DFT results

## a-SiO2 terminated by OH at an areal density of 4.1 nm⁻², band of the Si-O stretch of OH bonded to Si (mixed with the motion of the slab's own bonds; one mode per cell) at the reacting site after the step O-H* + O-SiCl3* → (O)2SiCl2* + HCl (earlier: SiCl4 binds at O-H and loses Cl as HCl), supercell cross-section 1.5 nm²
rev-vdW-DF2 results
remark: one small patch, and a learned potential made the glass; the product may have lower forms
mean length of the stretching bonds: 1.613 Å